First-principles data

crystal, symmetry, theory, volume [Å³/atom]
RbC, "Pnma, orthorhombic", PBEsol, 26.2